Computed values

gaseous Ge(CH2Ph)Cl3 (name: (benzyl)trichlorogermane) was studied in binary-encounter-Bethe (BEB) theory on Hartree-Fock orbitals with an ωB97M-V threshold (remark: not checked against measurements), where its peak total electron-impact ionization cross section equals 26.0 Å² and its electron energy at the peak of the ionization cross section equals 73 eV.